When sodium at the magnesium position complexed with an oxygen vacancy in periclase (magnesium oxide) (lowest-energy structure taken separately for each charge) is calculated with DFT-HSE06 (remark: not checked against measurements), the change in formation energy at a hydrostatic volume change of -1.5% (charge -1, Fermi level at the valence band top) is 117 meV, the change in formation energy at a hydrostatic volume change of +1.5% (charge -1, Fermi level at the valence band top) is -121 meV, the change in formation energy at -2% biaxial strain in the (001) plane in the most favourable orientation (charge -1, Fermi level at the valence band top) is 121 meV, the change in formation energy at +2% biaxial strain in the (001) plane in the most favourable orientation (charge -1, Fermi level at the valence band top) is -312 meV, the change in formation energy at -1% strain under uniaxial stress along [110] in the most favourable orientation (charge -1, Fermi level at the valence band top) is 11 meV and the change in formation energy at +1% strain under uniaxial stress along [110] in the most favourable orientation (charge -1, Fermi level at the valence band top) is -112 meV.
We ran DFT-HSE06 on a substitutional iridium dopant in diamond (carbon) (lowest-energy structure taken separately for each charge) and found that its change in formation energy at a hydrostatic volume change of -1.5% (charge +1, Fermi level at the valence band top) is 586 meV, its change in formation energy at a hydrostatic volume change of +1.5% (charge +1, Fermi level at the valence band top) is -568 meV, its change in formation energy at -2% biaxial strain in the (001) plane in the most favourable orientation (charge +1, Fermi level at the valence band top) is 1539 meV, its change in formation energy at +2% biaxial strain in the (001) plane in the most favourable orientation (charge +1, Fermi level at the valence band top) is -1060 meV, its change in formation energy at -1% strain under uniaxial stress along [110] in the most favourable orientation (charge +1, Fermi level at the valence band top) is 391 meV and its change in formation energy at +1% strain under uniaxial stress along [110] in the most favourable orientation (charge +1, Fermi level at the valence band top) is -269 meV.
When C on O's site next to a vacancy of O in monoclinic ZrO2 [P21/c] (in its lowest form at each charge) is calculated with DFT-HSE06 (remark: not checked against measurements), the change in formation energy at a hydrostatic volume change of -1.5% (charge -2, Fermi level at the valence band top) is 131 meV, the change in formation energy at a hydrostatic volume change of +1.5% (charge -2, Fermi level at the valence band top) is -98 meV, the change in formation energy at -2% biaxial strain in the (001) plane (charge -2, Fermi level at the valence band top) is 368 meV, the change in formation energy at +2% biaxial strain in the (001) plane (charge -2, Fermi level at the valence band top) is -282 meV, the change in formation energy at -1% strain under uniaxial stress along [100] (charge -2, Fermi level at the valence band top) is 126 meV and the change in formation energy at +1% strain under uniaxial stress along [100] (charge -2, Fermi level at the valence band top) is -123 meV.
We ran DFT-PBEsol on Ni on Al's site in θ-CuAl2 [I4/mcm] (remark: not checked against measurements) and found that its change in formation energy at a hydrostatic volume change of -1.5% is -76 meV, its change in formation energy at a hydrostatic volume change of +1.5% is 74 meV, its change in formation energy at +2% biaxial strain in the (001) plane is -12 meV, its change in formation energy at -1% strain under uniaxial stress along [100] is -10 meV and its change in formation energy at +1% strain under uniaxial stress along [100] is 1 meV.
When a nitrogen self-interstitial in beta-silicon nitride [P63/m, hexagonal] (lowest-energy structure taken separately for each charge) is calculated with DFT-HSE06 (remark: not checked against measurements), the change in formation energy at a hydrostatic volume change of -1.5% (charge +1, Fermi level at the valence band top) is 288 meV, the change in formation energy at a hydrostatic volume change of +1.5% (charge +1, Fermi level at the valence band top) is -283 meV, the change in formation energy at -2% biaxial strain in the (001) plane (charge +1, Fermi level at the valence band top) is 838 meV, the change in formation energy at +2% biaxial strain in the (001) plane (charge +1, Fermi level at the valence band top) is -853 meV, the change in formation energy at -1% strain under uniaxial stress along [100] in the most favourable orientation (charge +1, Fermi level at the valence band top) is 44 meV and the change in formation energy at +1% strain under uniaxial stress along [100] in the most favourable orientation (charge +1, Fermi level at the valence band top) is -168 meV.
When Cl on O's site next to Li on Ga's site in beta-Ga2O3 [C2/m] (in its lowest form at each charge) is calculated with DFT-HSE06 (remark: the supercell may bias an open shell's anisotropy; not checked against measurements), the change in formation energy at a hydrostatic volume change of -1.5% (charge +1, Fermi level at the valence band top) is 183 meV, the change in formation energy at a hydrostatic volume change of +1.5% (charge +1, Fermi level at the valence band top) is -184 meV, the change in formation energy at -2% biaxial strain in the (001) plane (charge +1, Fermi level at the valence band top) is 414 meV, the change in formation energy at +2% biaxial strain in the (001) plane (charge +1, Fermi level at the valence band top) is -377 meV, the change in formation energy at -1% strain under uniaxial stress along [100] (charge +1, Fermi level at the valence band top) is 83 meV and the change in formation energy at +1% strain under uniaxial stress along [100] (charge +1, Fermi level at the valence band top) is -85 meV.
We ran DFT-HSE06 on Be on Al's site in wurtzite AlN [P63mc] (in its lowest form at each charge) (remark: not checked against measurements) and found that its change in formation energy at a hydrostatic volume change of -1.5% (charge 0) is -41 meV, its change in formation energy at a hydrostatic volume change of +1.5% (charge 0) is 33 meV, its change in formation energy at -2% biaxial strain in the (001) plane (charge 0) is -144 meV, its change in formation energy at +2% biaxial strain in the (001) plane (charge 0) is 121 meV, its change in formation energy at -1% strain under uniaxial stress along [100] (charge 0) is -24 meV and its change in formation energy at +1% strain under uniaxial stress along [100] (charge 0) is 23 meV.
We ran DFT-HSE06 on Rh on In's site in bixbyite In2O3 [Ia-3] (in its lowest form at each charge) (remark: the supercell may bias an open shell's anisotropy; not checked against measurements) and found that its change in formation energy at a hydrostatic volume change of -1.5% (charge +2, Fermi level at the valence band top) is -64 meV, its change in formation energy at a hydrostatic volume change of +1.5% (charge +2, Fermi level at the valence band top) is 56 meV, its change in formation energy at -2% biaxial strain in the (001) plane in the most favourable orientation (charge +2, Fermi level at the valence band top) is -54 meV, its change in formation energy at +2% biaxial strain in the (001) plane in the most favourable orientation (charge +2, Fermi level at the valence band top) is 72 meV, its change in formation energy at -1% strain under uniaxial stress along [110] in the most favourable orientation (charge +2, Fermi level at the valence band top) is -36 meV and its change in formation energy at +1% strain under uniaxial stress along [110] in the most favourable orientation (charge +2, Fermi level at the valence band top) is -2 meV.
We ran DFT-HSE06 on Mg on Al's site next to interstitial H in α-Al2O3 [R-3c] (in its lowest form at each charge) (remark: not checked against measurements) and found that its change in formation energy at a hydrostatic volume change of -1.5% (charge 0) is 152 meV, its change in formation energy at a hydrostatic volume change of +1.5% (charge 0) is -152 meV, its change in formation energy at -2% biaxial strain in the (001) plane (charge 0) is 319 meV, its change in formation energy at +2% biaxial strain in the (001) plane (charge 0) is -331 meV, its change in formation energy at -1% strain under uniaxial stress along [100] in the most favourable orientation (charge 0) is 36 meV and its change in formation energy at +1% strain under uniaxial stress along [100] in the most favourable orientation (charge 0) is -92 meV.
When Ni on Hf's site in monoclinic HfO2 [P21/c] (in its lowest form at each charge) is calculated with DFT-HSE06 (remark: the spin is unsure; the supercell may bias an open shell's anisotropy; not checked against measurements), the change in formation energy at a hydrostatic volume change of -1.5% (charge -1, Fermi level at the valence band top) is -33 meV, the change in formation energy at a hydrostatic volume change of +1.5% (charge -1, Fermi level at the valence band top) is 49 meV, the change in formation energy at -2% biaxial strain in the (001) plane (charge -1, Fermi level at the valence band top) is -186 meV, the change in formation energy at +2% biaxial strain in the (001) plane (charge -1, Fermi level at the valence band top) is 94 meV, the change in formation energy at -1% strain under uniaxial stress along [100] (charge -1, Fermi level at the valence band top) is 17 meV and the change in formation energy at +1% strain under uniaxial stress along [100] (charge -1, Fermi level at the valence band top) is -21 meV.
When O on N's site next to a vacancy of Ga in wurtzite GaN [P63mc] (in its lowest form at each charge) is calculated with DFT-HSE06 (remark: not checked against measurements), the change in formation energy at a hydrostatic volume change of -1.5% (charge -1, Fermi level at the valence band top) is 34 meV, the change in formation energy at a hydrostatic volume change of +1.5% (charge -1, Fermi level at the valence band top) is -50 meV, the change in formation energy at -2% biaxial strain in the (001) plane (charge -1, Fermi level at the valence band top) is -44 meV, the change in formation energy at +2% biaxial strain in the (001) plane (charge -1, Fermi level at the valence band top) is -248 meV, the change in formation energy at -1% strain under uniaxial stress along [100] in the most favourable orientation (charge -1, Fermi level at the valence band top) is -62 meV and the change in formation energy at +1% strain under uniaxial stress along [100] in the most favourable orientation (charge -1, Fermi level at the valence band top) is -65 meV.
We ran DFT-HSE06 on Sn on Ga's site next to a vacancy of O in InGaZnO4 [P2/m] (with its cations ordered, in its lowest form at each charge) (remark: the pair may not be bound; not checked against measurements) and found that its change in formation energy at a hydrostatic volume change of -1.5% (charge +3, Fermi level at the valence band top) is 350 meV, its change in formation energy at a hydrostatic volume change of +1.5% (charge +3, Fermi level at the valence band top) is -366 meV, its change in formation energy at -2% biaxial strain in the (001) plane (charge +3, Fermi level at the valence band top) is -390 meV, its change in formation energy at +2% biaxial strain in the (001) plane (charge +3, Fermi level at the valence band top) is 198 meV, its change in formation energy at -1% strain under uniaxial stress along [100] (charge +3, Fermi level at the valence band top) is -5 meV and its change in formation energy at +1% strain under uniaxial stress along [100] (charge +3, Fermi level at the valence band top) is 0 meV.